| formula | case | theory | remark | result |
|---|---|---|---|---|
| aluminium nitride | pair made of Y on the Al site and Ti on the Al site, charge 0, spin 1/2, about Cs symmetry | DD-PBE0 on HSE06 geometries | - | N↑ − N↓ summed over all Al atoms 0.05 electrons; N↑ − N↓ summed over all N atoms 0.10 electrons; N↑ − N↓ summed over all Ti atoms 0.82 electrons; N↑ − N↓ summed over all Y atoms 0.02 electrons |
| α-aluminum(III) oxide | pair made of Ge on the Al site and Ca on the Al site, charge -1, spin 1/2, about C3 symmetry | DD-PBE0 on HSE06 geometries | this charge is never the stable one | N↑ − N↓ summed over all Al atoms 0.02 electrons; N↑ − N↓ summed over all Ca atoms 0.00 electrons; N↑ − N↓ summed over all Ge atoms 0.41 electrons; N↑ − N↓ summed over all O atoms 0.57 electrons |